Within DFT-r2SCAN, the (010) UHf<sub>3</sub>C<sub>4</sub> surface [Cmmm] (remark: on the HfC side of (010), with the saddle 0.28 eV below the gas) is found to have a r2SCAN activation energy for NH<sub>3</sub> dissociation from the gas phase of 0.00 eV.

Within r²SCAN+rVV10, SrPbF4 [P4/mmm] is found to have a volume of 16.5 Å3/atom.

Ba2La12PdTe13 [R-3] was studied in r²SCAN+rVV10, where its density equals 6.37 g cm⁻³, its signed distance to the hull of all other phases (positive above) equals 30 meV atom⁻¹, its cohesive energy (E<sub>coh</sub>) equals 5.07 eV/atom and its density of states at the Fermi level equals 0.57 per eV per atom.

NdAlO3 [Imma] was studied in r²SCAN, of the electrons alone, at long wavelengths, where its optical anisotropy Δn equals 0.047 and its n equals 2.060.